Relaxed structures from a DFT study of C on N's site at the threading edge (a-type) dislocation in AlN (P63mc)

They can include metastable forms and reference structures, such as a clean host or a free molecule. Learned potentials proposed many of the starting structures, and made any amorphous part.

The defect in the dipole's cell (Al340CN339, charge +1), relaxed in r2SCAN:
680
Lattice="26.4386 0 -0.0002 1.6211 26.9622 -0.0001 0 0 9.9566" pbc="T T T"
Al 16.44 16.706 0
Al 18.08 19.367 0.005
Al 15.081 19.529 0.002
Al 19.929 21.932 0.01
Al 16.834 22.146 0
Al 18.738 24.645 0.001
C 20.962 20.767 1.51
N 8.995 9.053 1.821
N 22.206 16.203 1.85
N 23.443 18.986 1.83
N 22.163 0.12 1.905
N 18.9 0.16 1.91
N 25.474 0.241 1.899
N 15.584 0.348 1.907
N 2.361 0.414 1.897
N 5.68 0.588 1.899
N 12.258 0.565 1.905
N 8.969 0.663 1.903
N 20.553 2.802 1.9
N 23.785 2.809 1.898
N 0.623 2.919 1.897
N 17.314 2.889 1.903
N 3.941 3.091 1.898
N 14.013 3.071 1.904
N 7.303 3.298 1.902
N 10.655 3.296 1.904
N 19.002 5.511 1.897
N 22.176 5.466 1.894
N 25.362 5.504 1.894
N 2.151 5.63 1.897
N 15.8 5.636 1.902
N 5.449 5.847 1.906
N 12.517 5.857 1.909
N 8.992 6.241 1.933
N 20.66 8.183 1.887
N 23.722 8.17 1.884
N 17.623 8.289 1.888
N 26.776 8.257 1.883
N 3.341 8.444 1.879
N 14.641 8.476 1.884
N 6.222 8.732 1.856
N 11.77 8.751 1.858
N 22.2 10.874 1.878
N 25.185 10.921 1.875
N 19.223 10.963 1.882
N 1.694 11.101 1.875
N 16.293 11.163 1.885
N 4.6 11.352 1.87
N 13.389 11.384 1.875
N 7.496 11.606 1.857
N 10.492 11.615 1.858
N 20.733 13.612 1.874
N 23.682 13.577 1.866
N 26.6 13.761 1.87
N 17.838 13.858 1.888
N 3.069 14.005 1.872
N 14.919 14.053 1.883
N 5.997 14.219 1.868
N 11.99 14.239 1.874
N 8.993 14.299 1.869
N 25.08 16.395 1.857
N 19.38 16.539 1.885
N 1.535 16.664 1.869
N 16.451 16.729 1.89
N 4.48 16.861 1.872
N 13.501 16.893 1.884
N 7.479 16.968 1.875
N 10.501 16.978 1.878
N 26.323 19.305 1.858
N 18.086 19.376 1.896
N 2.868 19.493 1.874
N 15.09 19.541 1.893
N 5.909 19.616 1.879
N 12.047 19.641 1.888
N 8.979 19.666 1.883
N 19.997 21.807 1.903
N 24.193 21.806 1.883
N 27.429 22.039 1.886
N 16.843 22.127 1.904
N 4.194 22.201 1.887
N 7.376 22.302 1.889
N 10.54 22.325 1.893
N 13.692 22.266 1.898
N 22.135 24.348 1.92
N 25.524 24.519 1.901
N 18.769 24.569 1.917
N 2.42 24.712 1.894
N 15.44 24.824 1.907
N 5.706 24.873 1.894
N 12.186 24.95 1.901
N 8.955 24.964 1.897
Al 25.003 18.163 2.446
Al 22.804 20.647 2.439
Al 22.168 1.943 2.477
Al 18.92 1.986 2.48
Al 25.446 2.041 2.477
Al 2.316 2.206 2.477
Al 15.628 2.16 2.48
Al 5.651 2.39 2.478
Al 12.297 2.374 2.48
Al 8.976 2.478 2.479
Al 20.579 4.607 2.48
Al 23.776 4.613 2.478
Al 0.564 4.713 2.479
Al 17.375 4.695 2.481
Al 3.838 4.878 2.482
Al 14.117 4.869 2.483
Al 7.197 5.087 2.503
Al 10.759 5.092 2.501
Al 19.107 7.31 2.484
Al 22.188 7.263 2.481
Al 25.278 7.3 2.481
Al 1.91 7.42 2.482
Al 16.059 7.434 2.486
Al 4.912 7.612 2.485
Al 13.075 7.626 2.487
Al 7.743 7.919 2.491
Al 10.254 7.93 2.493
Al 20.688 9.972 2.483
Al 23.707 9.958 2.48
Al 26.713 10.05 2.478
Al 17.698 10.085 2.485
Al 3.231 10.24 2.476
Al 14.761 10.278 2.482
Al 6.133 10.507 2.473
Al 11.861 10.526 2.476
Al 8.996 10.75 2.472
Al 22.201 12.646 2.48
Al 19.223 12.743 2.485
Al 25.191 12.698 2.475
Al 1.688 12.894 2.473
Al 16.312 12.962 2.483
Al 4.598 13.139 2.473
Al 13.396 13.17 2.48
Al 7.513 13.355 2.476
Al 10.477 13.364 2.478
Al 23.7 15.326 2.477
Al 20.713 15.361 2.489
Al 26.608 15.545 2.469
Al 17.841 15.648 2.489
Al 3.069 15.797 2.471
Al 14.921 15.841 2.485
Al 6.007 15.992 2.475
Al 11.976 16.011 2.481
Al 8.991 16.067 2.478
Al 22.178 17.887 2.502
Al 19.454 18.31 2.494
Al 1.445 18.455 2.465
Al 16.52 18.51 2.492
Al 4.425 18.644 2.472
Al 7.456 18.747 2.475
Al 13.533 18.674 2.484
Al 10.503 18.757 2.479
Al 18.299 21.126 2.502
Al 25.911 21.062 2.457
Al 2.648 21.269 2.466
Al 15.213 21.324 2.485
Al 5.813 21.398 2.471
Al 12.094 21.426 2.48
Al 8.961 21.451 2.476
Al 23.912 23.593 2.467
Al 20.394 23.652 2.491
Al 27.255 23.819 2.468
Al 17.024 23.912 2.486
Al 4.105 23.986 2.471
Al 7.349 24.091 2.474
Al 10.562 24.116 2.478
Al 13.773 24.057 2.482
Al 22.149 26.224 2.478
Al 25.471 26.323 2.475
Al 18.824 26.404 2.477
Al 2.36 26.501 2.474
Al 15.493 26.625 2.482
Al 5.675 26.667 2.474
Al 8.956 26.764 2.476
Al 12.211 26.752 2.479
N 7.713 7.83 4.343
N 10.287 7.836 4.345
N 8.998 10.72 4.329
N 22.195 17.876 4.332
N 25.052 18.126 4.311
N 18.918 2.006 4.392
N 22.169 1.96 4.39
N 25.446 2.064 4.387
N 2.316 2.234 4.387
N 15.624 2.19 4.391
N 5.656 2.417 4.392
N 12.294 2.398 4.395
N 8.977 2.499 4.394
N 20.58 4.618 4.384
N 23.775 4.626 4.383
N 0.56 4.73 4.383
N 17.378 4.708 4.387
N 3.834 4.899 4.387
N 14.122 4.888 4.39
N 7.216 5.121 4.395
N 10.748 5.121 4.396
N 19.112 7.307 4.376
N 22.188 7.264 4.375
N 25.273 7.301 4.373
N 1.896 7.414 4.369
N 16.074 7.423 4.375
N 4.882 7.587 4.363
N 13.108 7.599 4.367
N 20.685 9.965 4.371
N 23.707 9.952 4.368
N 26.718 10.037 4.365
N 17.693 10.071 4.373
N 3.238 10.22 4.364
N 14.759 10.258 4.371
N 6.139 10.478 4.354
N 11.859 10.498 4.357
N 22.197 12.639 4.365
N 19.21 12.73 4.371
N 25.201 12.683 4.359
N 1.705 12.872 4.361
N 16.303 12.945 4.375
N 4.614 13.117 4.36
N 13.386 13.15 4.368
N 7.523 13.336 4.351
N 10.472 13.345 4.354
N 23.704 15.31 4.35
N 20.7 15.356 4.364
N 26.627 15.518 4.352
N 17.846 15.644 4.378
N 3.085 15.776 4.36
N 14.92 15.828 4.376
N 6.018 15.978 4.36
N 11.973 15.998 4.367
N 8.994 16.056 4.362
N 1.459 18.437 4.355
N 19.488 18.352 4.375
N 16.539 18.513 4.383
N 4.43 18.636 4.365
N 7.459 18.744 4.369
N 13.54 18.668 4.378
N 10.507 18.753 4.373
N 22.679 20.572 4.375
N 25.854 21.052 4.384
N 18.388 21.161 4.394
N 2.628 21.274 4.379
N 15.242 21.327 4.391
N 5.808 21.406 4.378
N 12.105 21.43 4.384
N 8.964 21.458 4.38
N 23.867 23.608 4.393
N 20.377 23.694 4.393
N 27.238 23.838 4.384
N 17.038 23.933 4.403
N 4.1 24.007 4.383
N 7.351 24.108 4.384
N 10.567 24.13 4.387
N 13.783 24.07 4.393
N 22.143 26.243 4.399
N 25.465 26.343 4.392
N 2.358 26.528 4.387
N 18.816 26.451 4.39
N 15.493 26.649 4.396
N 5.677 26.693 4.387
N 8.96 26.785 4.389
N 12.213 26.771 4.392
Al 5.436 5.856 4.941
Al 12.528 5.867 4.942
Al 8.99 6.299 4.862
Al 8.996 8.993 4.942
Al 23.559 18.945 4.933
Al 18.898 0.206 4.971
Al 22.173 0.157 4.966
Al 25.479 0.271 4.965
Al 2.364 0.445 4.965
Al 15.568 0.402 4.972
Al 5.682 0.613 4.964
Al 12.25 0.595 4.968
Al 8.967 0.684 4.965
Al 20.557 2.827 4.967
Al 23.791 2.835 4.964
Al 0.625 2.946 4.963
Al 17.311 2.918 4.967
Al 3.941 3.119 4.961
Al 14.008 3.104 4.964
Al 7.302 3.326 4.956
Al 10.652 3.324 4.957
Al 19.007 5.522 4.965
Al 22.179 5.478 4.965
Al 25.361 5.518 4.962
Al 2.143 5.643 4.958
Al 15.808 5.648 4.96
Al 20.662 8.179 4.969
Al 23.723 8.168 4.967
Al 17.625 8.28 4.97
Al 26.776 8.252 4.965
Al 3.337 8.429 4.964
Al 14.647 8.458 4.968
Al 6.226 8.697 4.956
Al 11.766 8.714 4.958
Al 19.216 10.946 4.973
Al 22.2 10.862 4.971
Al 25.194 10.906 4.967
Al 1.708 11.081 4.963
Al 16.283 11.14 4.971
Al 4.615 11.327 4.961
Al 13.376 11.358 4.968
Al 7.509 11.576 4.96
Al 10.481 11.585 4.963
Al 20.724 13.591 4.978
Al 23.694 13.553 4.971
Al 26.622 13.733 4.961
Al 17.823 13.83 4.975
Al 3.09 13.98 4.961
Al 14.902 14.028 4.973
Al 6.013 14.198 4.963
Al 11.975 14.216 4.969
Al 8.993 14.281 4.964
Al 22.218 16.172 4.984
Al 25.107 16.362 4.958
Al 19.374 16.51 4.986
Al 1.555 16.638 4.959
Al 16.439 16.707 4.983
Al 4.493 16.844 4.963
Al 13.489 16.873 4.976
Al 7.483 16.956 4.965
Al 10.495 16.965 4.969
Al 21.059 19.126 5.041
Al 26.346 19.278 4.958
Al 18.078 19.37 5.005
Al 2.873 19.482 4.963
Al 15.083 19.529 4.985
Al 5.91 19.612 4.966
Al 12.043 19.635 4.974
Al 8.977 19.664 4.969
Al 24.095 21.792 4.955
Al 27.404 22.048 4.962
Al 4.187 22.214 4.965
Al 16.834 22.152 4.999
Al 7.374 22.312 4.967
Al 10.539 22.333 4.971
Al 13.692 22.274 4.978
Al 22.154 24.42 4.979
Al 25.522 24.54 4.966
Al 2.419 24.738 4.965
Al 18.722 24.686 4.992
Al 5.707 24.896 4.965
Al 15.427 24.857 4.979
Al 8.955 24.982 4.967
Al 12.182 24.969 4.971
Al 19.865 22.073 5.113
N 6.222 8.731 6.834
N 11.77 8.752 6.836
N 8.995 9.052 6.799
N 4.601 11.351 6.848
N 7.496 11.606 6.835
N 10.492 11.615 6.837
N 23.686 13.574 6.846
N 26.608 13.749 6.847
N 5.999 14.219 6.847
N 8.994 14.299 6.847
N 22.224 16.21 6.838
N 25.109 16.372 6.834
N 1.547 16.66 6.849
N 23.609 18.928 6.782
N 26.379 19.298 6.841
N 2.89 19.495 6.85
N 22.163 0.127 6.884
N 18.898 0.176 6.888
N 25.471 0.237 6.878
N 2.36 0.413 6.876
N 15.575 0.369 6.886
N 5.68 0.587 6.878
N 12.256 0.568 6.883
N 8.969 0.663 6.881
N 20.555 2.807 6.878
N 23.786 2.811 6.876
N 0.622 2.918 6.876
N 17.312 2.894 6.882
N 3.941 3.09 6.877
N 14.01 3.078 6.882
N 7.303 3.298 6.881
N 10.654 3.297 6.883
N 19.002 5.513 6.875
N 22.177 5.468 6.872
N 25.363 5.504 6.872
N 2.151 5.629 6.876
N 15.799 5.638 6.881
N 5.449 5.846 6.884
N 12.516 5.859 6.887
N 8.992 6.241 6.912
N 20.661 8.185 6.865
N 23.722 8.171 6.863
N 17.623 8.291 6.867
N 26.777 8.256 6.861
N 3.342 8.442 6.857
N 14.641 8.477 6.863
N 22.2 10.877 6.856
N 25.186 10.919 6.853
N 19.224 10.967 6.861
N 1.696 11.097 6.853
N 16.294 11.165 6.864
N 13.389 11.384 6.854
N 20.735 13.621 6.854
N 17.839 13.863 6.867
N 3.072 14.002 6.85
N 14.919 14.054 6.861
N 11.99 14.239 6.852
N 19.381 16.558 6.874
N 16.449 16.733 6.868
N 4.487 16.861 6.85
N 13.501 16.893 6.862
N 7.482 16.968 6.853
N 10.501 16.978 6.857
N 21.035 19.225 6.892
N 18.069 19.39 6.874
N 15.085 19.541 6.872
N 5.917 19.617 6.856
N 12.047 19.641 6.866
N 8.981 19.667 6.861
N 24.116 21.781 6.857
N 19.971 21.965 6.889
N 27.416 22.036 6.863
N 16.846 22.132 6.887
N 4.192 22.202 6.865
N 7.376 22.302 6.867
N 10.541 22.325 6.871
N 13.695 22.266 6.877
N 22.13 24.38 6.901
N 25.511 24.505 6.882
N 18.742 24.644 6.899
N 2.416 24.709 6.873
N 15.436 24.83 6.886
N 5.706 24.873 6.873
N 8.955 24.964 6.875
N 12.186 24.95 6.879
Al 26.626 15.528 7.447
Al 3.079 15.793 7.45
Al 25.085 18.132 7.442
Al 1.481 18.452 7.447
Al 22.799 20.485 7.4
Al 25.896 21.043 7.427
Al 2.645 21.267 7.441
Al 5.814 21.398 7.449
Al 23.878 23.581 7.447
Al 27.248 23.815 7.447
Al 4.103 23.986 7.449
Al 22.169 1.945 7.456
Al 18.922 1.995 7.459
Al 25.445 2.039 7.455
Al 2.315 2.205 7.455
Al 15.624 2.172 7.46
Al 5.651 2.39 7.456
Al 12.296 2.377 7.459
Al 8.976 2.478 7.457
Al 20.58 4.61 7.458
Al 23.776 4.614 7.457
Al 0.564 4.712 7.457
Al 17.375 4.699 7.46
Al 3.838 4.877 7.46
Al 14.115 4.873 7.462
Al 7.196 5.087 7.481
Al 10.758 5.093 7.479
Al 19.107 7.312 7.462
Al 22.188 7.265 7.46
Al 25.278 7.301 7.459
Al 1.91 7.419 7.461
Al 16.059 7.435 7.465
Al 4.913 7.611 7.463
Al 13.074 7.627 7.465
Al 7.744 7.918 7.469
Al 10.255 7.931 7.471
Al 20.688 9.974 7.461
Al 23.707 9.959 7.458
Al 26.714 10.048 7.457
Al 17.699 10.088 7.463
Al 3.233 10.238 7.455
Al 14.761 10.279 7.46
Al 6.134 10.506 7.451
Al 11.861 10.526 7.454
Al 8.996 10.75 7.451
Al 22.202 12.651 7.459
Al 25.194 12.695 7.454
Al 19.225 12.75 7.464
Al 1.694 12.887 7.451
Al 16.314 12.965 7.462
Al 4.601 13.137 7.451
Al 13.396 13.17 7.458
Al 7.514 13.355 7.455
Al 10.477 13.364 7.457
Al 23.71 15.327 7.455
Al 20.719 15.382 7.467
Al 17.851 15.662 7.468
Al 14.924 15.843 7.463
Al 6.011 15.991 7.453
Al 11.977 16.01 7.46
Al 8.992 16.066 7.456
Al 22.23 17.925 7.46
Al 19.491 18.372 7.477
Al 16.527 18.52 7.471
Al 4.437 18.644 7.451
Al 7.46 18.747 7.454
Al 13.534 18.675 7.463
Al 10.504 18.757 7.458
Al 18.384 21.162 7.452
Al 15.225 21.325 7.463
Al 12.096 21.426 7.458
Al 8.962 21.451 7.454
Al 20.368 23.663 7.469
Al 17.029 23.92 7.462
Al 7.349 24.091 7.452
Al 10.562 24.116 7.456
Al 13.775 24.058 7.46
Al 22.147 26.232 7.458
Al 25.466 26.317 7.452
Al 18.815 26.435 7.466
Al 2.359 26.499 7.452
Al 15.492 26.63 7.46
Al 5.675 26.666 7.452
Al 8.956 26.764 7.454
Al 12.211 26.753 7.457
N 1.896 7.414 9.348
N 4.882 7.587 9.341
N 13.108 7.599 9.345
N 7.713 7.829 9.322
N 10.287 7.836 9.323
N 20.685 9.966 9.349
N 23.707 9.953 9.346
N 26.717 10.038 9.344
N 3.238 10.22 9.342
N 14.759 10.258 9.35
N 6.139 10.478 9.332
N 11.86 10.497 9.335
N 8.998 10.72 9.308
N 22.197 12.642 9.343
N 19.211 12.732 9.349
N 25.199 12.686 9.339
N 1.706 12.87 9.34
N 4.614 13.117 9.338
N 13.386 13.15 9.346
N 7.523 13.336 9.33
N 10.472 13.345 9.332
N 23.698 15.322 9.33
N 20.702 15.362 9.342
N 26.628 15.515 9.333
N 3.086 15.775 9.339
N 6.018 15.977 9.339
N 11.973 15.997 9.346
N 8.994 16.056 9.34
N 22.164 17.922 9.338
N 25.059 18.12 9.319
N 1.465 18.436 9.338
N 4.432 18.636 9.345
N 7.46 18.744 9.348
N 22.814 20.552 9.267
N 25.886 21.056 9.349
N 18.918 2.002 9.372
N 22.168 1.958 9.369
N 25.445 2.064 9.364
N 2.317 2.235 9.365
N 15.626 2.185 9.373
N 5.656 2.417 9.37
N 12.295 2.398 9.374
N 8.978 2.5 9.372
N 20.58 4.617 9.363
N 23.775 4.625 9.361
N 0.56 4.73 9.361
N 17.379 4.707 9.366
N 3.834 4.9 9.365
N 14.123 4.887 9.37
N 7.216 5.121 9.374
N 10.748 5.12 9.375
N 19.112 7.307 9.355
N 22.188 7.264 9.353
N 25.273 7.301 9.351
N 16.075 7.423 9.353
N 17.694 10.071 9.351
N 16.305 12.947 9.353
N 17.851 15.649 9.359
N 14.919 15.827 9.355
N 19.497 18.366 9.373
N 16.533 18.509 9.367
N 13.537 18.667 9.358
N 10.506 18.753 9.351
N 18.35 21.153 9.368
N 2.636 21.274 9.355
N 15.234 21.327 9.372
N 5.81 21.406 9.356
N 12.103 21.43 9.362
N 8.964 21.458 9.358
N 23.875 23.604 9.374
N 20.383 23.651 9.407
N 27.243 23.84 9.363
N 17.036 23.931 9.383
N 4.101 24.008 9.361
N 7.351 24.109 9.362
N 10.567 24.13 9.365
N 13.782 24.071 9.372
N 22.142 26.234 9.383
N 25.465 26.343 9.368
N 18.82 26.434 9.384
N 2.359 26.53 9.364
N 15.494 26.648 9.375
N 5.678 26.694 9.366
N 8.96 26.785 9.367
N 12.213 26.771 9.37
Al 8.99 6.299 9.841
Al 21.067 19.365 9.838
Al 18.899 0.199 9.949
Al 22.172 0.153 9.943
Al 25.479 0.271 9.942
Al 2.365 0.446 9.943
Al 5.682 0.614 9.942
Al 12.251 0.594 9.946
Al 8.967 0.685 9.943
Al 20.556 2.825 9.945
Al 23.79 2.834 9.942
Al 0.625 2.946 9.941
Al 17.312 2.916 9.945
Al 3.941 3.119 9.939
Al 14.009 3.101 9.943
Al 7.303 3.327 9.934
Al 10.652 3.324 9.936
Al 19.006 5.522 9.943
Al 22.179 5.478 9.943
Al 25.361 5.517 9.94
Al 2.143 5.643 9.936
Al 15.809 5.647 9.939
Al 5.436 5.856 9.92
Al 12.529 5.866 9.921
Al 20.662 8.18 9.947
Al 23.723 8.168 9.945
Al 17.625 8.28 9.948
Al 26.775 8.252 9.943
Al 3.337 8.429 9.943
Al 14.647 8.458 9.947
Al 6.226 8.697 9.934
Al 11.766 8.714 9.936
Al 8.996 8.993 9.921
Al 22.2 10.864 9.948
Al 25.193 10.908 9.945
Al 1.708 11.08 9.943
Al 16.283 11.141 9.948
Al 4.615 11.327 9.94
Al 13.376 11.358 9.946
Al 7.509 11.576 9.939
Al 10.481 11.585 9.941
Al 23.69 13.562 9.946
Al 26.622 13.732 9.942
Al 17.826 13.836 9.949
Al 3.09 13.979 9.939
Al 6.013 14.197 9.941
Al 11.975 14.216 9.947
Al 8.994 14.281 9.942
Al 22.209 16.207 9.945
Al 25.107 16.357 9.939
Al 19.385 16.538 9.938
Al 1.555 16.638 9.937
Al 4.494 16.843 9.942
Al 7.483 16.956 9.944
Al 10.495 16.965 9.947
Al 23.551 18.945 9.91
Al 26.351 19.286 9.93
Al 2.876 19.484 9.944
Al 5.911 19.612 9.945
Al 8.977 19.664 9.947
Al 24.135 21.781 9.906
Al 27.417 22.05 9.937
Al 4.191 22.215 9.942
Al 7.375 22.312 9.945
Al 10.538 22.333 9.949
Al 22.156 24.401 9.948
Al 25.525 24.541 9.94
Al 2.421 24.74 9.942
Al 5.708 24.897 9.944
Al 8.955 24.983 9.945
Al 12.182 24.969 9.949
Al 15.571 0.392 9.95
Al 19.216 10.948 9.951
Al 20.725 13.598 9.952
Al 14.902 14.027 9.951
Al 13.489 16.873 9.953
Al 12.042 19.635 9.952
Al 13.689 22.274 9.954
Al 15.429 24.854 9.953
